Simulation summary

Task: estimate the DFT-HSE06 result for a Cd_{Ga} center (next to 1 As and 3 P) in trigonal GaAl2PAs2 (P3m1, no. 156) (1 of 8 replaced).
Answer: calculated largest energy gap near the Fermi level 1.900 eV and calculated HOMO-LUMO energy gap ΔEHL 0.000 eV

Q: What does r2SCAN+SOC give for a neutral N vacancy (next to 3 Hf and 3 Nb) in Hf3ZrNb2N6 (P-6m2) (48-atom cell, from the pure elements)?
A: The formation enthalpy is 3.1 eV.

Task: estimate the DFT-PBEsol result for a (100)-oriented slab of Rh2CoSe6 (thickness t ≈ 9 Å (ordered-cell indices)).
Answer: work function 5.0 eV

Q: What does DFT-PBEsol give for the (110) face of tetragonal Ti3Fe2Pd (P4/mmm, no. 123) (film thickness 6.1 Å)?
A: The work function is 4.5 eV.

Q: What does PET-OMat-S (machine-learned potential) give for the (110) face of cubic MgCe (Pm-3m, no. 221) (film thickness 16.0 Å)?
A: The γ_surf is 0.5 J/m^2.

Task: estimate the DFT-r2SCAN result for a neutral Ni_{Bi} center in trigonal Ni2In2Bi (P3m1, no. 156) (30-atom simulation cell, with respect to the elemental phases).
Answer: formation enthalpy -0.2 eV

Q: What does DFT-r2SCAN give for monoclinic Mg2Ga10B3N3P12 (Cm, no. 8) (distant dopant pair)?
A: The calculated largest energy gap near the Fermi level is 0.880 eV and the calculated HOMO-LUMO energy gap ΔEHL is 0.000 eV.

Task: estimate the DFT-HSE06 result for a Sn_{In} center in orthorhombic Mg8Ag2In (Imm2, no. 44) (1 of 4 replaced).
Answer: mean density of states in a window of roughly ±0.4 eV centred on EF 0.287 states/eV per atom

Q: What does DFT-HSE06 give for the (001) surface of CdHfF6 (Fm-3m) (12.6 Å film)?
A: The calculated band gap Eg is 7.4 eV.

In the lab, bulk CdO (cubic, Fm-3m) shows a smallest direct gap of 2.27 eV.
Task: estimate the HSEsol result for the (11-20) face of wurtzite cadmium oxide (P63mc, no. 186) (film thickness 7.2 Å).
Answer: calculated Eg^dir 1.891 eV

Task: estimate the DFT-PBEsol result for the (11-20) face of trigonal Sc2C (discandium carbide) (P-3m1, no. 164) (film thickness 9.9 Å).
Answer: mean density of states in a window of roughly ±0.2 eV centred on EF 0.845 states/eV per atom

Task: estimate the DFT-HSE06 result for the (110) face of monoclinic Ag5Zn2Ga4 (C2/m, no. 12) (film thickness 9.0 Å).
Answer: mean density of states in a window of roughly ±0.2 eV centred on EF 0.253 states/eV per atom

Task: estimate the optB86b-vdW result for monoclinic Hf6Ta2Si2GeC (C2, no. 5) (remark: doubtful: it includes the strain energy of another functional's geometry).
Answer: formation energy from the elements -0.5 eV atom⁻¹

Q: What does TM give for a (110)-oriented slab of PdCd (t ≈ 11 Å, outermost Cd atoms replaced with Ag)?
A: The work function is 4.7 eV.

Task: estimate the DFT-HSE06 result for rhombohedral PdCo2RhO6 (R3, no. 146).
Answer: calculated band gap Eg 1.1 eV

Task: estimate the optB86b-vdW result for cubic TiCo4Au (F-43m, no. 216) (remark: doubtful).
Answer: mean density of states in a window of roughly ±0.4 eV centred on EF 1.305 states/eV per atom, spin polarization around the Fermi energy -61.54 % and largest single-site spin moment (m_max) 1.350 Bohr magnetons